PBEsol ΔSCF on r2SCAN+rVV10 geometries run on hydroxylated monoclinic HfO₂(-111) surface (2.3 terminal OH/nm², 2.3 bridging OH/nm²), surface Hf atom (bonded to 6 O, and to F of the adsorbate; 1.5 Å below the adsorbate-free surface's top heavy atom; one of 2 alike) beside reacted XeF2 (split into Xe (on Hf) and 2 × F (on Hf)), adsorbed at an areal density of 0.76/nm² (remark: its lab check passed, but had no case like this; other products may be lower; less sure for a transition metal in a compound) finished: hafnium 4f7/2 core-electron binding energy shift (ΔCEBE) from the same level in the substrate = 0.03 eV